Simulation summary

- the reaction CH2C* + O* → CHC* + OH* on Mo(110): harmonic transition-state theory on r²SCAN+rVV10//rev-vdW-DF2 (remark: the same calculation in rev-vdW-DF2 missed its lab check on barriers; only an estimate, as no saddle converged) log10 of the forward reaction rate per site in s⁻¹ at unit coverages and 200 °C 3.0, log10 of the forward reaction rate per site in s⁻¹ at unit coverages and 300 °C 4.7, log10 of the forward reaction rate per site in s⁻¹ at unit coverages and 400 °C 5.9, log10 of the site-normalized backward rate constant in s⁻¹ at unit coverages, 300 °C 6.2
- TaI5* + Al* → TaI4* + AlI* on Al-terminated Al3Ta(110): harmonic transition-state theory on optB88-vdW//rev-vdW-DF2 (remark: the same calculation in rev-vdW-DF2 missed its lab check on barriers; close to its periodic image, so may depend on the cell's size) log10 of the forward reaction rate per site in s⁻¹ at unit coverages and 200 °C 11.9, log10 of the forward reaction rate per site in s⁻¹ at unit coverages and 300 °C 11.9, log10 of the forward reaction rate per site in s⁻¹ at unit coverages and 400 °C 12.0
- reaction SiCl3* → SiCl2* + Cl* on Si-terminated ZrSi2(021) (axes c < a < b): harmonic transition-state theory on optB88-vdW//rev-vdW-DF2 (remark: the same calculation in rev-vdW-DF2 missed its lab check on barriers; the barrier may be too low, as DFT didn't follow the whole path) log10 kf(200 °C) in s⁻¹ 8.4, log10 kf(300 °C) in s⁻¹ 9.1, log10 kf(400 °C) in s⁻¹ 9.6, log10 of the site-normalized backward rate constant in s⁻¹ at unit coverages, 300 °C 4.0
- Al(CH3)3* + ScBr3* → Al(CH3)3Br* + ScBr2* on Al3Sc(111) (Al/Sc termination): harmonic transition-state theory on optB88-vdW//rev-vdW-DF2 (remark: the same calculation in rev-vdW-DF2 missed its lab check on barriers; the saddle is only one stage's, and another may be higher; DFT didn't follow the whole path) log10 of the forward reaction rate per site in s⁻¹ at unit coverages and 200 °C 2.7, log10 of the forward reaction rate per site in s⁻¹ at unit coverages and 300 °C 4.7, log10 of the forward reaction rate per site in s⁻¹ at unit coverages and 400 °C 6.2
- the reaction Ti(Cp)* → Ti* + (Cp)* on Si-terminated C54-TiSi2(111): harmonic transition-state theory on r²SCAN+rVV10//rev-vdW-DF2 (remark: the same calculation in rev-vdW-DF2 missed its lab check on barriers) log10 kf(200 °C) in s⁻¹ -11.6, log10 kf(300 °C) in s⁻¹ -7.4, log10 kf(400 °C) in s⁻¹ -4.3
- the reaction RuOF* → RuO* + F* on Ru(0001) precovered with 13.8 Zn per nm², 1.02 nm² cell: harmonic transition-state theory on r²SCAN+rVV10//rev-vdW-DF2 (remark: the same calculation in rev-vdW-DF2 missed its lab check on clean surfaces' barriers) log10 kf(200 °C) in s⁻¹ 10.8, log10 kf(300 °C) in s⁻¹ 11.1, log10 kf(400 °C) in s⁻¹ 11.4
- *NHN → *N2 + *H over W(110): harmonic transition-state theory on RPBE//rev-vdW-DF2 log10 kf(200 °C) in s⁻¹ 2.3, log10 kf(300 °C) in s⁻¹ 4.3, log10 kf(400 °C) in s⁻¹ 5.6, log10 of the site-normalized backward rate constant in s⁻¹ at unit coverages, 300 °C -0.6
- reaction Rh(EtCp)(chd)* + H* → Rh(chd)* + EtCpH* on Rh(111), EtCpH: 1-ethylcyclopentadiene, chd: 1,3-cyclohexadiene: harmonic transition-state theory on rev-vdW-DF2 (remark: this method missed its lab check on barriers; the path may rise further; only an estimate, as no saddle converged) log10 of the forward reaction rate per site in s⁻¹ at unit coverages and 200 °C 5.6, log10 of the forward reaction rate per site in s⁻¹ at unit coverages and 300 °C 6.8, log10 of the forward reaction rate per site in s⁻¹ at unit coverages and 400 °C 7.7, log10 of the site-normalized backward rate constant in s⁻¹ at unit coverages, 300 °C -4.7
- the reaction CH2NH* → CH2N* + H* on Al-terminated Al3Ti(110): harmonic transition-state theory on rev-vdW-DF2 (remark: this method missed its lab check on barriers) log10 kf(200 °C) in s⁻¹ 7.0, log10 kf(300 °C) in s⁻¹ 8.1, log10 kf(400 °C) in s⁻¹ 8.9, log10 of the site-normalized backward rate constant in s⁻¹ at unit coverages, 300 °C 3.0, log10 of the reaction probability per gas-surface collision at 300 °C 0.0
- *CH3CCHC → *CH2CCHC + *H over Ni(111): harmonic transition-state theory on optB88-vdW//rev-vdW-DF2 (remark: the same calculation in rev-vdW-DF2 missed its lab check on barriers) log10 kf(200 °C) in s⁻¹ 8.1, log10 kf(300 °C) in s⁻¹ 8.8, log10 kf(400 °C) in s⁻¹ 9.4, log10 of the site-normalized backward rate constant in s⁻¹ at unit coverages, 300 °C 8.3
- dissociation of adsorbed AlClI3 into AlI3* and Cl* on Al-terminated θ-CuAl2(001): harmonic transition-state theory on rev-vdW-DF2 (remark: this method missed its lab check on barriers; an adsorbate has partly split; no saddle was found on the path) log10 kf(200 °C) in s⁻¹ 13.0, log10 kf(300 °C) in s⁻¹ 13.1, log10 kf(400 °C) in s⁻¹ 13.1
- surface reaction Rh(CH3CH(CH2)CH3)F3(ads) → RhF3(ads) + CH3CH(CH2)CH3(ads) on RhAl(110) with mixed Al/Rh termination: harmonic transition-state theory on optB88-vdW//rev-vdW-DF2 (remark: the same calculation in rev-vdW-DF2 missed its lab check on barriers; an earlier saddle may be higher) log10 kf(200 °C) in s⁻¹ -0.8, log10 kf(300 °C) in s⁻¹ 1.8, log10 kf(400 °C) in s⁻¹ 3.7, log10 of the site-normalized backward rate constant in s⁻¹ at unit coverages, 300 °C 13.1
- the reaction SiC* → C* + Si* on Si-terminated tetragonal WSi2(112): harmonic transition-state theory on RPBE//rev-vdW-DF2 (remark: the surface itself rearranges) log10 kf(200 °C) in s⁻¹ 1.4, log10 kf(300 °C) in s⁻¹ 3.4, log10 kf(400 °C) in s⁻¹ 4.8, log10 of the site-normalized backward rate constant in s⁻¹ at unit coverages, 300 °C 9.2
- the reaction Ti(C6H6)2* → Ti(C6H6)* + C6H6* on Si-terminated TiSi(210) (axes b < c < a): harmonic transition-state theory on rev-vdW-DF2 (remark: this method missed its lab check on barriers; DFT didn't follow the whole path) log10 kf(200 °C) in s⁻¹ 6.1, log10 kf(300 °C) in s⁻¹ 7.2, log10 kf(400 °C) in s⁻¹ 7.9, log10 of the site-normalized backward rate constant in s⁻¹ at unit coverages, 300 °C 0.5, log10 of the reaction probability per gas-surface collision at 300 °C -1.0
- the reaction CH3Cl* → CH3* + Cl* on Si-terminated tetragonal MoSi2(112): harmonic transition-state theory on optB88-vdW//rev-vdW-DF2 (remark: the same calculation in rev-vdW-DF2 missed its lab check on barriers) log10 kf(200 °C) in s⁻¹ 5.9, log10 kf(300 °C) in s⁻¹ 6.9, log10 kf(400 °C) in s⁻¹ 7.7, log10 of the site-normalized backward rate constant in s⁻¹ at unit coverages, 300 °C -13.2, log10 of the reaction probability per gas-surface collision at 300 °C -4.3
- reaction Ni(Me-amd)* → Ni* + Me-amd* on Al/Ni-terminated NiAl(110), Me-amd: N,N'-dimethylacetamidinate: harmonic transition-state theory on RPBE//rev-vdW-DF2 (remark: the saddle has no imaginary mode on a rigid slab) log10 kf(200 °C) in s⁻¹ 3.9, log10 kf(300 °C) in s⁻¹ 5.3, log10 kf(400 °C) in s⁻¹ 6.4, log10 of the site-normalized backward rate constant in s⁻¹ at unit coverages, 300 °C 8.4